Calculated properties

At the HSE06 with spin–orbit coupling level, positive charge carriers (holes) in Ca₂LiN₃Si [No. 14] shows a Seebeck coefficient at 900 K and a carrier concentration of 1e+18 cm⁻³ of 818 μV/K, a Seebeck coefficient at 900 K and a carrier concentration of 1e+19 cm⁻³ of 620 μV/K, a Seebeck coefficient at 900 K and a carrier concentration of 1e+20 cm⁻³ of 421 μV/K and a Seebeck coefficient at 900 K and a carrier concentration of 1e+21 cm⁻³ of 221 μV/K.
According to r2SCAN+U, FeNi₂O₆Sb [No. 146] (absolute temperature 300 K) has a lattice thermal conductivity along the a axis of 14 W m-1 K-1, a phonon thermal conductivity along b of 14 W m-1 K-1 and a κ_L along c of 14 W m-1 K-1.
According to DFT-r2SCAN, briartite (Cu₂FeGeS₄) (absolute temperature 300 K) has a 100 × F_cubic/F_harmonic at classical thermal displacements of 21, a 100 × τ_4ph⁻¹/τ_total⁻¹ for heat-carrying modes of 14 and a percentage of lattice thermal conductivity from wave-like tunnelling of 2.
According to r2SCAN+U+rVV10 and HSE06, C₄H₂₀MnN₂O₁₀S₂ [No. 2] has a max. polar LO freq. of 3503 cm^-1.
At the DFT-r2SCAN level, Al₃Pt₅ [No. 55] shows an average on-site force constant of Pt of 165 N/m and an average on-site force constant of Al of 120 N/m.
According to DFT-r2SCAN, GeNaO₄Tm [No. 62] (absolute temperature 300 K) has a 100 × F_cubic/F_harmonic at classical thermal displacements of 15, a 100 × τ_4ph⁻¹/τ_total⁻¹ for heat-carrying modes of 5 and a percentage of lattice thermal conductivity from wave-like tunnelling of 6.
According to r2SCAN+rVV10, AlGaSe₃TeZn [No. 1] (absolute temperature 300 K) has a median phonon MFP for thermal transport of 110 nm, a median heat-carrier speed of 2.2 km s⁻¹ and a thermal-conductivity-weighted median phonon lifetime of 45 ps.
According to HSE06 with spin–orbit coupling, holes in Cs2ZrSe3 [Cmcm] has a peak thermoelectric power factor per relaxation time at room temperature of 16 ×10¹⁰ W/(m K² s), a peak thermoelectric power factor per relaxation time at 600 K of 31 ×10¹⁰ W/(m K² s) and a peak thermoelectric power factor per relaxation time at 900 K of 41 ×10¹⁰ W/(m K² s).
At the r2SCAN+rVV10 level, platinum sesquisulfide [No. 166] (remark: without LO-TO splitting) shows a highest-frequency Γ mode without LO–TO splitting of 343 cm^-1.
At the DFT-r2SCAN level, CaF₆Zn₂ [No. 162] shows a max. polar LO freq. of 491 cm^-1.
According to r2SCAN and r2SCAN+rVV10, Cd₄S₃Se [No. 160] has a max. polar LO freq. of 298 cm^-1.
At the r2SCAN with spin–orbit coupling level, negative charge carriers (e⁻) in ClMoO₄Tb [No. 12] shows a Seebeck coefficient at room temperature and a carrier concentration of 1e+18 cm⁻³ of -543 μV/K, a Seebeck coefficient at room temperature and a carrier concentration of 1e+19 cm⁻³ of -346 μV/K, a Seebeck coefficient at room temperature and a carrier concentration of 1e+20 cm⁻³ of -162 μV/K and a Seebeck coefficient at room temperature and a carrier concentration of 1e+21 cm⁻³ of -41 μV/K.